Computed values

DFT (PBEsol) run on rhombohedral AgAlPt3O8 (R3m), +2% (0001) biaxial strain (remark: doubtful) finished: electron band mass = 1.26 m_e
PET-MAD-S 1.6 (machine-learned potential) run on monoclinic Ge5HfN8 (Pm) finished: average volume per atom = 13.1 Å³ per atom
PET-OMat-S (machine-learned potential) run on monoclinic HfZrTi2Ge2Si6 (C2) finished: ΔE_f = -0.47 eV per atom
DFT (PBE) run on Ru2IrNi (Pmm2), +0.5% uniaxial strain along [100] finished: average volume per atom = 13.4 Å³ per atom
PET-OMat-S (machine-learned potential) run on LaFe2Ge2 (I4/mmm) finished: ΔE_f = -0.46 eV per atom
LAK run on bct Sn (I4/mmm), +2.4% (110) biaxial strain finished: electronic DOS in a window of about ±0.2 eV centered on the Fermi energy = 0.534 states/eV per atom, average electron speed at the Fermi level = 15.13 10⁵ m/s, mean in-plane stress (negative in compression) = 0.562 GPa
HSE06@PBE run on monoclinic Cd6ZnSTe6 (Cm) finished: computed VBM–CBM gap = 1.41 eV
EAM (force field) run on B2 AuMg, uniaxially strained by +1.2% along [001] finished: lowest optical-branch frequency at the BZ center (negative for an imaginary mode) = 254.0 cm-1